HfSSe, free-standing 2D crystal
functional: hybrid DFT (HSE06)
remark: doubtful
ionization potential: 6.31 eV

Mo2S3Se, sheet, +1.2% biaxial strain in its plane
functional: BLYP
remark: doubtful
ionization potential: 5.66 eV

GaN, free-standing 2D crystal
functional: PBE+D3
ionization potential: 5.32 eV

Mo2SSe3, free-standing 2D crystal, ε = +3% along the shortest lattice translation, zero transverse strain
functional: DFT-PBE
remark: doubtful
ionization potential: 5.32 eV

GeSb2Te4, sheet
functional: HSE06@PBE
remark: doubtful
ionization potential: 5.28 eV

MoWTe4, free-standing 2D crystal
functional: DFT-PBEsol
ionization potential: 4.85 eV

Ge2SSe, free-standing 2D crystal
functional: HSE06@PBE
ionization potential: 4.96 eV

PbS, free-standing 2D crystal, lattice fixed to that of PbSe
functional: DFT (r2SCAN)
ionization potential: 5.05 eV

Al2SeS, free-standing 2D crystal, lattice fixed to that of Ga2SeS
functional: DFT (r2SCAN)
ionization potential: 6.15 eV

ZnO, free-standing 2D crystal
functional: DFT-PBEsol
ionization potential: 4.22 eV

V2NiO6, free-standing 2D crystal, +1.5% equibiaxial in-plane strain
functional: DFT-PBEsol
ionization potential: 6.00 eV

HgZnI4, sheet
functional: DFT (LDA)
ionization potential: 6.06 eV